C12H10N2O7S2Zn2 [#2] was studied in r2SCAN+rVV10, where its C11 equals 28.0 GPa, its C12 equals 16.1 GPa, its C13 equals 16.1 GPa, its C22 equals 40.1 GPa, its C23 equals 24.8 GPa and its C33 equals 40.4 GPa. zinc titanium nitride (ZnTi5N6) [#12] was studied in DFT-r2SCAN, where its C44 equals 175 GPa, its C55 equals 176 GPa, its C66 equals 181 GPa, its C15 equals -4.3 GPa, its C25 equals 12.9 GPa and its C35 equals -1.2 GPa. Within DFT-r2SCAN, intermetallic Ti5Co [#194] is found to have a C11 of 206 GPa, a C12 of 73.8 GPa, a C13 of 94.2 GPa, a C33 of 176 GPa and a C44 of 45.9 GPa. calcium indium phosphide (Ca5In2P6) [#55] was studied in DFT-r2SCAN, where its C11 equals 119 GPa, its C12 equals 23.1 GPa, its C13 equals 27.0 GPa, its C22 equals 110 GPa, its C23 equals 35.4 GPa and its C33 equals 124 GPa. Ca2RhIn8 [P4/mmm] was studied in DFT-r2SCAN, where its C11 equals 100 GPa, its C12 equals 30.0 GPa, its C13 equals 36.0 GPa, its C33 equals 87.5 GPa, its C44 equals 34.9 GPa and its C66 equals 29.8 GPa. barium bismuth vanadium oxide (Ba2BiV3O11) [#14] was studied in DFT-r2SCAN, where its C46 equals 5.1 GPa. Within r2SCAN+rVV10, 3R-Nb2CS2 is found to have a C11 of 285 GPa, a C12 of 61.5 GPa, a C13 of 24.3 GPa, a C33 of 62.9 GPa, a C44 of 18.2 GPa and a C14 of -6.4 GPa. indium telluride (In2Te3) [#12] was studied in r2SCAN+rVV10, where its C11 equals 21.8 GPa, its C12 equals 8.6 GPa, its C13 equals 13.0 GPa, its C22 equals 74.4 GPa, its C23 equals 14.2 GPa and its C33 equals 26.7 GPa. Within DFT-r2SCAN, manganese nitride (Mn2N) [#12] is found to have a C11 of 272 GPa, a C12 of 36.1 GPa, a C13 of 21.0 GPa, a C22 of 257 GPa, a C23 of 37.7 GPa and a C33 of 248 GPa. Within DFT-r2SCAN, erbium tungsten oxide (Er2WO6) [#13] is found to have a C11 of 280 GPa, a C12 of 113 GPa, a C13 of 121 GPa, a C22 of 331 GPa, a C23 of 122 GPa and a C33 of 290 GPa. Within DFT-r2SCAN, CrFe6Al5 [Cmmm] is found to have a C11 of 257 GPa, a C12 of -26.5 GPa, a C13 of 81.7 GPa, a C22 of 258 GPa, a C23 of 84.9 GPa and a C33 of 213 GPa. Pd9PtCu2 [P4/mmm] was studied in DFT-r2SCAN, where its C11 equals 223 GPa, its C12 equals 165 GPa, its C13 equals 165 GPa, its C33 equals 226 GPa, its C44 equals 80.7 GPa and its C66 equals 84.6 GPa.